Calculated properties

Calculations on SrPdZn2 in R3m with PBEsol yield a phonon-limited resistivity at 300 K of 16.6 μΩ cm.
With r²SCAN, we obtain for MAX-phase Zr2GaC (remark: doubtful) a phonon-limited resistivity at 300 K of 28.9 μΩ cm.
With PBEsol, we obtain for Hf2ZrTiN4 (hafnium zirconium titanium nitride) in P-6m2, hexagonal a phonon-limited resistivity at 300 K of 18.6 μΩ cm.
With r²SCAN, we obtain for V3MoSi2Ge2 in Pmm2, orthorhombic a phonon-limited resistivity at 300 K of 32.1 μΩ cm.